crystal & space group & functional & computed energy gap [eV] \\
\hline
HgIn2Se2Te2 & C2 & evGW0@r2SCAN & 1.35 \\